Computed values

crystal & space group & functional & remark & energy relative to the P6222 structure [meV/atom] \\
\hline
alpha-cristobalite silica & P4$_{1}$2$_{1}$2, No. 92 & PBE+D3(BJ) & - & -0.65 \\
alpha-quartz germanium dioxide & - & PBE & - & -73.52 \\
tantalum disilicide & P6/mmm, No. 191 & PBEsol & - & 499.7 \\
SiSe2 & P3121 & r2SCAN & - & -153.8 \\
tungsten disilicide & Fm$\bar{3}$m, No. 225 & PBE & doubtful: it includes the strain energy of another functional's geometry & 817.8 \\
zircon-type lutetium phosphate & - & PBEsol & - & -63.70 \\
Mg2Ni & I4/mcm & PBE & - & 2.56 \\
TiO2 & P3221 & Buckingham (force field) & - & 0.00 \\
CO2 & P42/mnm & MACE-MPA-0 (machine-learned potential) & - & 654.9 \\
tin dioxide & P3$_{2}$21, No. 154 & PBE & - & -70.80 \\
molybdenum disilicide & P6/mmm, No. 191 & rSCAN & doubtful: it includes the strain energy of another functional's geometry & 669.3 \\
CdF2 & P3121 & PBEsol & - & -90.35 \\